First-principles data

Formula & Space group & Case & Method & Remark & Result & experimental value \\
\hline
Cu$_{2}$ZnSiS$_{2}$Se$_{2}$ & C2 & - & HSE06 & - & lowest optical phonon at the zone centre (negative if imaginary) 72.33 cm⁻¹ & - \\
ordered Cd$_{0.75}$Zn$_{0.25}$Se$_{0.75}$Te$_{0.25}$ & Cm & at 3 GPa & Stillinger-Weber (force field) & - & lowest optical phonon at the zone centre (negative if imaginary) 65.85 cm⁻¹ & - \\
In$_{6}$N$_{4}$PAs & P3m1 & - & PBEsol & - & shear modulus (Hill average) 36.88 GPa; Young's modulus (Hill average) 98.02 GPa; elastic constant C11 148.2 GPa; elastic constant C12 67.31 GPa; elastic constant C13 64.74 GPa; elastic constant C33 169.9 GPa & - \\
Y$_{3}$FeSb & Pm-3m & - & HSE06 & - & bulk modulus 58 GPa & - \\
Si$_{2}$Ge$_{3}$C & Imm2 & - & HSE06 & doubtful & calculated smallest direct gap 0.640 eV & - \\
Nb$_{3}$CrC$_{4}$ & Pm-3m & +2% biaxial strain in the (001) plane, other dimensions held & LAK & - & density of states within about 0.2 eV of the Fermi level 0.293 states/eV per atom; spin polarisation near the Fermi level -2.45 %; largest spin moment on one atom 2.600 μB & - \\
MgP$_{2}$O$_{6}$ & P-31m & on the lattice of MgAs2O6 & HSE06+BSE & - & binding energy of the lowest direct exciton 0.456 eV; energy of the lowest bright exciton 5.374 eV; refractive index at 589 nm with excitons 1.850 & unstrained MgP2O6 (amorphous): refractive index 1.4974 (at 546.06 nm, melt-quenched glass) \\
ordered Ga$_{0.875}$Al$_{0.125}$As$_{0.875}$Sb$_{0.125}$ & R3m & - & LDA & doubtful: it includes the strain energy of another functional's geometry & formation energy -0.31 eV/atom & - \\
YSc$_{2}$InN$_{4}$ & Cmmm & +0.5% biaxial strain in the (001) plane & revTPSS & - & calculated band gap 0.81 eV & - \\
SnGeSi & P3m1 & - & HISS+SOC & - & calculated smallest direct gap 0.190 eV & - \\
MnPb & P2$_{1}$3 & - & PBEsol & without LO-TO splitting & highest zone-center phonon 172 cm-1 & - \\
ScCo$_{3}$C & Pm-3m & - & LDA & - & formation energy -0.42 eV/atom & - \\
Mg$_{2}$AgZn$_{2}$Hg & C2/m & - & PBEsol+D3 & - & density of states within about 0.4 eV of the Fermi level 0.274 states/eV per atom & - \\
LaPbO2Br & I4mm & - & LDA & doubtful: it includes the strain energy of another functional's geometry & formation energy -2.55 eV/atom & - \\
BaAlF$_{6}$ & Fm-3m & - & HSE06 & - & calculated band gap 0.00 eV & - \\
KFe$_{2}$IO$_{6}$ & R3 & - & vdW-DF2 & - & magnetic moment 0.00 μB/atom & - \\
SrSiAs$_{2}$ & I-42d & - & r²SCAN & - & formation energy -0.76 eV/atom & - \\
K2SeI4 & I4/mmm & - & PBEsol & - & bulk modulus 10 GPa & - \\
NbZrTa2Ge2 & I4mm & - & LDA & doubtful: it includes the strain energy of another functional's geometry & formation energy -0.53 eV/atom & - \\
TaTi$_{3}$C$_{2}$N$_{2}$ & P3m1 & - & PET-OMAD-S (machine-learned potential) & - & volume 10.3 Å³/atom & - \\
InGa$_{2}$NPAs & P1 & - & PET-MAD-S 1.6 (machine-learned potential) & - & volume 19.1 Å³/atom & - \\
ZrMo$_{3}$N$_{2}$ & Amm2 & - & HISS & - & volume 12.8 Å³/atom & - \\
Sr$_{2}$P$_{2}$O$_{7}$ & C2/m & - & r²SCAN+D4 & - & lowest optical phonon at the zone centre (negative if imaginary) 44.93 cm⁻¹; mean electronic relative permittivity 2.575; long-wavelength refractive index (mean over directions) 1.605 & - \\
ordered CuGa$_{0.5}$Al$_{0.5}$TeSe & C2 & - & r²SCAN & - & volume 24.5 Å³/atom & - \\
ordered BaMg$_{0.25}$Zn$_{0.75}$Ge & I-42m & - & r²SCAN+SOC & doubtful: it includes the strain energy of another functional's geometry & energy of mixing from BaMgGe and BaZnGe in the P4/nmm structure 8.319 meV/atom & - \\
ordered Sr$_{2}$Cd$_{0.5}$Hg$_{0.5}$PAs & Pm & - & PBEsol & - & formation energy -0.84 eV/atom & - \\
Ca2OS & R-3m & - & r²SCAN & without LO-TO splitting & highest zone-center phonon 359 cm-1 & - \\
rutile MgF2 & P42/mnm & started as rutile & GW (G₀W₀@r²SCAN) & - & calculated band gap 11.91 eV & band gap 12.2 eV \\
TiTa$_{4}$Mo & C2/m & +0.75% uniaxial strain along [100] & HSE06 & - & volume 17.5 Å³/atom & - \\
theta-Al$_{2}$O$_{3}$ & - & - & HSE06 & - & calculated band gap 6.58 eV & band gap 7.4 eV (θ) \\
MAX-phase V$_{2}$GaC & - & +1.5% biaxial strain in the (0001) plane & PBEsol & without LO-TO splitting & highest zone-center phonon 709 cm-1 & - \\
ScAgGa & Imm2 & - & PBEsol & - & density of states within about 0.4 eV of the Fermi level 0.590 states/eV per atom; shear modulus (Hill average) 48.39 GPa; Young's modulus (Hill average) 124.2 GPa; Drude plasma energy (mean over directions) 3.764 eV; resistivity times mean free path, ρλ (mean over directions) 16.61 10⁻¹⁶ Ω m²; Poisson's ratio (Hill average) 0.283 & - \\